{"formula": "In6Ga2BAl3Sb12", "sg": "P1", "xc": "DFT (PBE)", "remark": "doubtful: it includes the strain energy of another functional's geometry", "energy of mixing from In2GaAlSb4 and In2BAlSb4 in the Cm structure [meV/atom]": -1.234}